Simulation summary

| Crystal | Case | Method | Remark | Mo-projected weight of the conduction-band edge [%] | Minority-spin CBM minus majority-spin CBM [eV] |
|---|---|---|---|---|---|
| Zn₂SnO₄ (P₄₁₂₂) doped to 3.1×10²¹ cm⁻³ with Mo on the Sn sublattice (25% of sites) | periodic array of neutral dopants, at the undoped r2SCAN lattice, no spin-orbit coupling | r²SCAN | not checked against measurements | 5.5 | 0.039 |